Within MS0, orthorhombic Zr₂MgIn [Cmmm, orthorhombic] is found to have an energy of formation of -0.24 eV/atom.